Calculated properties

compound; system; method; remark; result
bare molybdenum(110); "reaction [C5HF6O2]* + MoO2Cl2 → Cl* + [C5HF6O2]MoO2Cl* at a full inhibitor layer of hexafluoroacetylacetone (enol) (bound by Hhfac → C5HO2F6* + ½ H2; 2.6 per nm²), surface cell area 1.54 nm²"; rev-vdW-DF2//r2SCAN+rVV10; not checked against measurements; reaction energy from the separated reactants to the adsorbed products 0.85 eV
amorphous HfO2 with 6.7 OH per nm²; "reaction HfCl4 → HfCl3* + Cl* at a full inhibitor layer of aniline (bound by aniline + OH* → C6H6N* + H2O; 4.2 per nm²), 1.19 nm² cell"; optB88-vdW//r2SCAN+rVV10; "not checked against measurements; one patch of a glass that a learned potential made; other bonds change too"; reaction energy from the separated reactants to the adsorbed products 0.87 eV
the reaction SiI2CH3* → CH3* + SiI2* on Si-terminated PtSi(011) (axes b < a < c); -; optB88-vdW//rev-vdW-DF2; not checked against measurements; reaction energy with each species adsorbed separately -0.29 eV
bare ruthenium(0001); "reaction HfCp(NMe2)3 → Hf(C5H5)(NMe2)2* + NMe2* (HfCp(NMe2)3 = (cyclopentadienyl)tris(dimethylamido)hafnium) at a full inhibitor layer of butylamine (bound by BuNH2 → C4H10N* + ½ H2; 2.5 per nm²), surface cell area 1.57 nm²"; rev-vdW-DF2//r2SCAN+rVV10; "not checked against measurements; the inhibitors move aside, over an unknown barrier"; reaction energy from the separated reactants to the adsorbed products 0.36 eV